Formula & Space group & Case & Functional & Energy of substitution [eV] \\
\hline
SrCaPb & Pnma & Sn substituting for Pb, 1 in 8 & PBEsol & -0.27 \\